Calculated properties

Within the study of a defect (r2SCAN, against HSE06's band edges, with one trapped carrier's self-interaction removed), As incorporated on the S sublattice (As_S) in BeS4Zn3 [R3m] is found to have a ΔEf of the defect at midgap under optimal growth conditions for its formation of 0.57 eV. Within the study of a defect (r2SCAN, against HSE06's band edges), an interstitial Cu atom (Cu_i) in ordered Ge0.125Si0.875 [P-43m] is found to have a ΔEf of the defect at midgap under optimal growth conditions for its formation of 1.49 eV and an interstitial formation energy at mid-gap (elemental reference) of 1.39 eV. Ni incorporated on the Al sublattice (Ni_Al) in ordered In0.5Al0.5P [P-4m2] was studied in the study of a defect (r2SCAN, against HSE06's band edges), where its ΔEf of the defect at midgap under optimal growth conditions for its formation equals 1.53 eV. Within the study of a defect (r2SCAN, against HSE06's band edges), Rh incorporated on the Sn sublattice (Rh_Sn) in AsBePSn [Cc] is found to have a ΔEf of the defect at midgap under optimal growth conditions for its formation of 2.50 eV. Mg incorporated on the In sublattice (Mg_In) in In2P4SnZn [I-42m] was studied in the study of a defect (r2SCAN, against HSE06's band edges), where its ΔEf of the defect at midgap under optimal growth conditions for its formation equals 0.45 eV. Within the study of a defect (r2SCAN, against HSE06's band edges), interstitial Mg (Mg_i) in AsMg2N3 [Cmc2_1] is found to have a ΔEf of the defect at midgap under optimal growth conditions for its formation of 3.05 eV and an interstitial formation energy at mid-gap (elemental reference) of 1.71 eV. Within the study of a defect (r2SCAN+rVV10, against HSE06's band edges, with one trapped carrier's self-interaction removed), an interstitial H atom (H_i) in O6Sn3W [C2/c] is found to have a ΔEf of the defect at midgap under optimal growth conditions for its formation of 1.00 eV. B incorporated on the C sublattice (B_C) in 4H-CSi was studied in the study of a defect (r2SCAN, against HSE06's band edges), where its ΔEf of the defect at midgap under optimal growth conditions for its formation equals 1.32 eV. Within the study of a defect (r2SCAN, against HSE06's band edges), an interstitial H atom (H_i) in Mg5P4Sr [P-3m1] is found to have a ΔEf of the defect at midgap under optimal growth conditions for its formation of 1.48 eV. Within the study of a defect (r2SCAN, against HSE06's band edges), interstitial Cu in Ca2Bi2O5 [P-1] is found to have a ΔEf of the defect at midgap under optimal growth conditions for its formation of 1.01 eV and an interstitial formation energy at mid-gap (elemental reference) of 1.01 eV. C on As's site in Zn2Si2SbAs3 [C2] was studied in the study of a defect (r2SCAN, against HSE06's band edges), where its ΔEf of the defect at midgap under optimal growth conditions for its formation equals 1.70 eV. A missing Sr atom (v_Sr) in calcium ferrite-type In2O4Sr was studied in the study of a defect (r2SCAN, against HSE06's band edges, with one trapped carrier's self-interaction removed), where its ΔEf of the defect at midgap under optimal growth conditions for its formation equals 1.97 eV. N incorporated on the F sublattice (N_F) in F2Mg [Pa-3] was studied in the study of a defect (r2SCAN, against HSE06's band edges), where its ΔEf of the defect at midgap under optimal growth conditions for its formation equals 5.45 eV. Within the study of a defect (r2SCAN+rVV10, against HSE06's band edges), interstitial Cd in Cu2CdGeTe2Se2 [C2] is found to have a ΔEf of the defect at midgap under optimal growth conditions for its formation of 2.25 eV and an interstitial formation energy at mid-gap (elemental reference) of 1.30 eV. An interstitial Cu atom (Cu_i) in IPb2Sb [R-3m] was studied in the study of a defect (r2SCAN+rVV10, against HSE06's band edges), where its ΔEf of the defect at midgap under optimal growth conditions for its formation equals 1.34 eV and its interstitial formation energy at mid-gap (elemental reference) equals 1.34 eV. Within the study of a defect (r2SCAN+rVV10, against HSE06's band edges), vanadium incorporated on the Bi sublattice in As2Bi4Se3 [P-3m1] is found to have a ΔEf of the defect at midgap under optimal growth conditions for its formation of 1.13 eV and a mid-gap defect formation energy minimised over sites and allowed chemical potentials of 1.13 eV. Within the study of a defect (r2SCAN, against HSE06's band edges), interstitial Cu in Mg2GeO4 [Fd-3m] is found to have a ΔEf of the defect at midgap under optimal growth conditions for its formation of 4.29 eV and an interstitial incorporation energy of copper from its elemental phase, with the Fermi level at the centre of the band gap of 4.29 eV. Within the study of a defect (r2SCAN, against HSE06's band edges), an O antisite on the Mg site (O_Mg) in forsterite (Mg2O4Si) [Pnma] is found to have a ΔEf of the defect at midgap under optimal growth conditions for its formation of 5.51 eV. Ni incorporated on the Cu sublattice (Ni_Cu) in wurtz-stannite Cu2HgS4Si was studied in the study of a defect (r2SCAN, against HSE06's band edges), where its ΔEf of the defect at midgap under optimal growth conditions for its formation equals 0.65 eV. Within the study of a defect (r2SCAN+rVV10, against HSE06's band edges), an interstitial Li atom (Li_i) in Ba7Bi4O [C2/m] is found to have a ΔEf of the defect at midgap under optimal growth conditions for its formation of -0.25 eV and an interstitial formation energy at mid-gap (elemental reference) of -0.82 eV. Within the study of a defect (r2SCAN, against HSE06's band edges), an interstitial Cl atom (Cl_i) in beta-B3Si is found to have a ΔEf of the defect at midgap under optimal growth conditions for its formation of 3.56 eV and an interstitial formation energy at mid-gap (elemental reference) of 1.80 eV. A Be substitutional (Be_B) in gamma-B was studied in the study of a defect (r2SCAN, against HSE06's band edges), where its ΔEf of the defect at midgap under optimal growth conditions for its formation equals 1.91 eV. Within the study of a defect (r2SCAN, against HSE06's band edges), Cl incorporated on the Se sublattice (Cl_Se) in AlAsSeZn [R3m] is found to have a ΔEf of the defect at midgap under optimal growth conditions for its formation of 0.64 eV. Within the study of a defect (r2SCAN, against HSE06's band edges, with one trapped carrier's self-interaction removed), Ge incorporated on the Ti sublattice (Ge_Ti) in β-Al2O5Ti [Cmcm] is found to have a ΔEf of the defect at midgap under optimal growth conditions for its formation of 0.32 eV and a mid-gap defect formation energy minimised over sites and allowed chemical potentials of 0.32 eV. Within the study of a defect (r2SCAN+rVV10, against HSE06's band edges), an interstitial F atom (F_i) in As4CdIn4S [R3m] is found to have a ΔEf of the defect at midgap under optimal growth conditions for its formation of 0.49 eV and an interstitial formation energy at mid-gap (elemental reference) of -3.05 eV. An interstitial P atom (P_i) in Cu6S8Se4Sn3Zn3 [Cm] was studied in the study of a defect (r2SCAN, against HSE06's band edges), where its ΔEf of the defect at midgap under optimal growth conditions for its formation equals 2.69 eV and its interstitial formation energy at mid-gap (elemental reference) equals 2.56 eV. Interstitial H in AgCuIn2Te2Se2 [C2] was studied in the study of a defect (r2SCAN+rVV10, against HSE06's band edges), where its ΔEf of the defect at midgap under optimal growth conditions for its formation equals 1.51 eV. Interstitial Ca (Ca_i) in Ca2MgO3 [P-3m1] was studied in the study of a defect (r2SCAN, against HSE06's band edges), where its ΔEf of the defect at midgap under optimal growth conditions for its formation equals 4.03 eV and its interstitial formation energy at mid-gap (elemental reference) equals 3.54 eV. Within the study of a defect (r2SCAN, against HSE06's band edges), an interstitial N atom (N_i) in kesterite BeCu2Se4Sn is found to have a ΔEf of the defect at midgap under optimal growth conditions for its formation of 3.92 eV and an interstitial formation energy at mid-gap (elemental reference) of 2.89 eV. An interstitial Pd atom (Pd_i) in ordered MgSe0.5S0.5 [P-4m2] was studied in the study of a defect (r2SCAN, against HSE06's band edges), where its ΔEf of the defect at midgap under optimal growth conditions for its formation equals 1.17 eV. Within the study of a defect (r2SCAN+rVV10, against HSE06's band edges), interstitial H in Ag2HgGeTeS3 [Cm] is found to have a ΔEf of the defect at midgap under optimal growth conditions for its formation of 1.00 eV. Ga on Si's site in BeCdSi2As4 [I-4] was studied in the study of a defect (r2SCAN, against HSE06's band edges), where its ΔEf of the defect at midgap under optimal growth conditions for its formation equals -0.21 eV.